First-principles data

With HSE06@PBE, we obtain for the (100) surface of Ga3PAs2 (Pmn21) (7.9 Å film) a computed smallest direct gap of 1.949 eV.
With PBE0@PBE, we obtain for tetragonal ordered Mg₀.₅Cd₀.₅Se (110) (#122) (17.0 Å thick) a computed band gap of 3.39 eV.
With HSE06+D3(BJ), we obtain for a neutral Te vacancy in a sheet of InTe (36 atoms per supercell) (remark: doubtful) an ionization energy of 5.51 eV.
With DFT (PBEsol), we obtain for orthorhombic Ga₃Al₂P₃As₂ (100) (#44) (5.9 Å thick) an electron affinity of 5.09 eV.
With optB86b-vdW, we obtain for rhombohedral Ca₂Ir₃O₈ (#166) (remark: doubtful: it includes the strain energy of another functional's geometry) a formation energy of -1.63 eV per atom.
With DFT (PBE), we obtain for CrMn3Te4 (P-3m1) (remark: not the ground state) a magnetic moment of 1.83 μB per atom.
With MEAM (force field), we obtain for orthorhombic MnFe₂ (#65) a volume of 11.9 Å³ per atom.
With DFT (PBEsol), we obtain for WRh3 (P63/mmc) a density of states within about 0.2 eV of the Fermi level of 0.742 states/eV per atom.